Crystal & System & Method & Remark & Harmonic wavenumber [cm-1] \\
\hline
OH-terminated α-cristobalite SiO2(101) with 4.9 single Si-OH groups per nm² & band of the O-H stretch of OH bonded to Hf (the 2nd highest in wavenumber of 3 such; one mode per cell) at the reacting site before the step Hf-O-H* + SiMe3(NMe2) → Hf-O-SiMe3* + HNMe2 (earlier: HfCl4 binds at O-H and loses Cl as HCl, then H2O replaces the grafted group's Cl with OH, releasing HCl (three times)), cell covering 1.6 square nanometres & rev-vdW-DF2 & such values missed their lab check in r2SCAN+rVV10 & 3728 \\